* gas-phase reaction Al(CH3CH(CH3)O)(CH3)2 + SiH3OH → Al(OSiH3)(CH3)2 + CH3CH(CH3)OH, second reactant: a molecular model of a lone silanol, in its smallest model; surface modeled: silica: r2SCAN-D4//ωB97X-D3(BJ) (remark: not checked against measurements) reaction enthalpy at 298 K -24.3 kJ/mol
* metathesis reaction IrCl3 + Al(CH3)3 → Ir(CH3)Cl2 + Al(CH3)2Cl in the gas phase: PW6B95-D3(BJ)//ωB97X-D3(BJ) (remark: not checked against measurements; strong spin-orbit coupling is left out) reaction enthalpy at 298 K -161.2 kJ/mol
* gas-phase reaction Hf(NMe2)3(NEt2) → Hf(NHEt)(NMe2)3 + C2H4: PBE0-D3(BJ) (remark: not checked against measurements) reaction enthalpy at 298 K 93.7 kJ/mol, reaction entropy at 298 K and 1 bar 178 J/(mol K)
* the gas-phase reaction Zr(NMe2)3(NiPr2) → ZrH(NMe2)3 + iPrN=CMe2: ωB97M-V//PBE0-D3(BJ) (remark: not checked against measurements) reaction enthalpy at 298 K 168.0 kJ/mol, Gibbs energy of reaction at 298 K and 1 bar 109 kJ/mol, Gibbs energy of reaction at 500 K and 1 bar 67 kJ/mol, Gibbs energy of reaction at 700 K and 1 bar 25 kJ/mol
* gas-phase reaction TaCl4(NEtMe) → TaCl4(NHMe) + C2H4: PBE0-D3(BJ) (remark: not checked against measurements) reaction enthalpy at 298 K 98.5 kJ/mol, reaction entropy at 298 K and 1 bar 168 J/(mol K)
* gas-phase reaction TaI3 → TaI2 + I: ωB97M-V//PBE0-D3(BJ) (remark: not checked against measurements; a ground state's spin is unsure) reaction enthalpy at 298 K 308.4 kJ/mol
* gas-phase reaction SiCl2I2 → SiCl2I + I: RPBE//PBE0-D3(BJ) reaction enthalpy at 298 K 241.0 kJ/mol
* the gas-phase reaction Sc(NEtMe)3 + H2O → Sc(NEtMe)2(OH) + HNEtMe: PBE0-D3(BJ) (remark: not checked against measurements) reaction enthalpy at 298 K -66.0 kJ/mol, reaction entropy at 298 K and 1 bar 49 J/(mol K)
* the gas-phase silylation YCl3 + SiH4 → Y(SiH3)Cl2 + HCl: ωB97M-V//ωB97X-D3(BJ) (remark: not checked against measurements) reaction enthalpy at 298 K 230.0 kJ/mol, Gibbs energy of reaction at 100 °C and 1 bar 218.9 kJ/mol, Gibbs energy of reaction at 200 °C and 1 bar 216.0 kJ/mol, Gibbs energy of reaction at 300 °C and 1 bar 213.0 kJ/mol, Gibbs energy of reaction at 400 °C and 1 bar 210.0 kJ/mol
* gas-phase reaction of Rh(CH2CHCH2)(CO)2 with HI giving the oxidative-addition product RhH(CH2CHCH2)I(CO)2: PBE0-D3(BJ)//ωB97X-D3(BJ) (remark: the same calculation in ωB97M-V missed its lab check on transition metals' reaction enthalpies; the path may end in a higher isomer of the product) reaction enthalpy at 298 K -60.8 kJ/mol
* gas-phase reaction Te(OiPr)2 + NH3 → Te(NH2)(OiPr) + iPrOH: PBE0-D3(BJ) (remark: not checked against measurements) reaction enthalpy at 298 K 8.0 kJ/mol, reaction entropy at 298 K and 1 bar 42 J/(mol K)
* gas-phase reaction InMe2(OMe) → InHMe2 + HCHO: ωB97M-V//PBE0-D3(BJ) (remark: not checked against measurements) reaction enthalpy at 298 K 125.1 kJ/mol, Gibbs energy of reaction at 298 K and 1 bar 81 kJ/mol, Gibbs energy of reaction at 500 K and 1 bar 49 kJ/mol, Gibbs energy of reaction at 700 K and 1 bar 17 kJ/mol